Calculated properties

gaseous InF3(NHMe2), name: (dimethylamine)trifluoroindium; ωB97X-D3(BJ); r(In-F) (center to ligand): 1.957 angstrom; interatomic distance d(In-N): 2.229 angstrom; smallest ∠(F–In–F): 117 degrees; largest ∠F–In–F: 119 degrees; min ∠F-In-N: 96 degrees; maximum F-In-N angle: 100 degrees
pristine Ru(0001), C atom (in C10H24N3W; bonded to N and 3 C; one of 2 alike) of reacted W(NtBu)2(NMe2)2 (split into C10H24N3W (on Ru) and C2H6N (on Ru)), coverage 0.63 per nm²; PBEsol ΔSCF on r2SCAN+rVV10 geometries (remark: not checked against measurements; other products may be lower); core-level C 1s binding-energy shift (relative to C bonded to N and 3 C in gaseous W(NtBu)2(NMe2)2, after adding the adsorbate-free surface's work function): 0.03 eV